Calculated properties

According to LAK, BaSnO3 [Cmmm] (on the lattice of PbSnO3) has a calculated band gap of 2.00 eV. Experiment gives BaSnO3 (phase not stated) a band gap of 2.99 eV (single crystal, 297 K, indirect, undoped, extrapolated absorption edge, optical absorption). According to GGA-PBE, orthorhombic Al₂SeS [No. 31] (ε_[001] = -0.5%, uniaxial) has a lowest optical phonon at the zone centre (negative if imaginary) of 62.40 cm⁻¹ and a mean electronic relative permittivity of 6.218. At the r²SCAN level, trigonal Al₃PAs₂ [No. 156] shows a formation energy of -0.67 eV per atom. According to GGA-PBE, rhombohedral Ga₆Ni₅Mg₄ [No. 160] has a calculated gap between filled and empty bands at the mesh's k-points, which can be wider than the band gap (0 if under 0.1 eV) of 0.00 eV.